We ran rev-vdW-DF2//r²SCAN+rVV10 on the reaction Hf* + 2 Al(CH3)3(g) → [2 Al in Hf's place, with 2 CH3 adsorbed]* + Hf(CH3)4(g) at a top Hf atom (originally bonded to 6 O) on unmodified (-111) face of monoclinic-phase HfO2 (surface area of 1.31 nm² per cell) (remark: not checked against measurements; a state may be metastable) and found that its ΔE_rxn of the conversion is -0.05 eV.